{"compound": "PbO-type FeTe", "system": "2D form, layer count 1", "method": "PBE+D3(BJ)", "remark": "doubtful", "density of electronic states g(E) within roughly 0.2 eV on either side of the Fermi level [states/eV per atom]": 0.487, "near-EF spin polarization [%]": 5.48}
{"compound": "TaWC2", "space_group": "C2/m", "method": "PBEsol", "a-axis lattice constant [angstrom]": 10.30, "lattice constant b [angstrom]": 3.102, "cell length c [angstrom]": 5.407, "crystal density [g/cm³]": 15.18, "mean distance to the closest neighbouring atom [angstrom]": 2.154, "lattice parameter β (conventional cell) [°]": 100.2}
{"compound": "WMoSe4", "space_group": "P-6m2", "system": "Sb substituting for Se (next to 3 Mo), 1 in 16", "method": "PBEsol", "remark": "doubtful", "net spin magnetisation per cell [Bohr magnetons]": 0.191, "maximum site-projected spin moment [Bohr magnetons]": 0.037}
{"compound": "Hf1 N3 Ti1 Zr1", "space_group": "P3m1", "system": "substitutional carbon on the nitrogen site (next to 3 Hf and 3 Zr), 1 in every 12 substituted", "method": "PBEsol", "substitution energy E_sub [eV]": 1.8}
{"compound": "Gd1 In1 N2 (112̄0) surface", "space_group": "R3̄m", "system": "5.2 Å thick film", "method": "PBE", "maximum site-projected spin moment [Bohr magnetons]": 6.759}
{"compound": "Ni1 Ti2 (111) surface", "space_group": "Fm3̄m", "system": "10.0 Å thick film", "method": "PBE", "density of electronic states g(E) within roughly 0.2 eV on either side of the Fermi level [states/eV per atom]": 1.677}
{"compound": "Ir1 O2", "system": "(001) surface slab, around 10 angstroms thick, outermost iridium swapped out for germanium", "method": "PBEsol", "density of electronic states g(E) within roughly 0.2 eV on either side of the Fermi level [states/eV per atom]": 0.431}
{"compound": "C1 Si5", "space_group": "P3m1", "system": "substitutional nitrogen on the carbon site, 1 in every 4 substituted", "method": "PBE", "substitution energy E_sub [eV]": -0.9}
{"compound": "B4 Mo1 W1", "space_group": "R3m", "system": "neutral vacancy on the boron sublattice (site 3 of 4), calculated in a cell of 24 atoms", "method": "PW91", "density of electronic states g(E) within roughly 0.4 eV on either side of the Fermi level [states/eV per atom]": 0.281}
{"compound": "TiP-type HfP", "space_group": "P6₃/mmc", "method": "PBEsol", "density of electronic states g(E) within roughly 0.2 eV on either side of the Fermi level [states/eV per atom]": 0.242}
{"compound": "FeNiP4", "space_group": "P2/m", "method": "PET-OMat-S (machine-learned potential)", "volume [Å³ per atom]": 13}
{"compound": "Si2 V1 Y1", "space_group": "Pmc2₁", "method": "PBE", "a-axis lattice constant [angstrom]": 3.759, "lattice constant b [angstrom]": 5.382, "cell length c [angstrom]": 6.894, "crystal density [g/cm³]": 4.667, "mean distance to the closest neighbouring atom [angstrom]": 2.537, "minimum nearest-neighbour distance [angstrom]": 2.380}
{"compound": "NbWSe4", "space_group": "P-6m2", "method": "r²SCAN", "density of electronic states g(E) within roughly 0.4 eV on either side of the Fermi level [states/eV per atom]": 0.396}
{"compound": "As1 Ga1 In1 P1 (112̄0) surface", "space_group": "P3m1", "system": "6.2 Å thick film", "method": "PBE+D3", "remark": "doubtful: it includes the strain energy of another functional's geometry", "surface energy γ [J/m²]": 0.7}
{"compound": "Al2 Nb1 Ru4 Ti1", "space_group": "P4/mmm", "system": "substitutional zinc on the aluminum site (site 1 of 2), 1 in every 8 substituted", "method": "PBEsol", "substitution energy E_sub [eV]": 1.7}
{"compound": "beta-Ge3N4", "space_group": "P63/m", "system": "(0001) surface, 7.7 Å film", "method": "PBE", "calculated band gap [eV]": 0.7}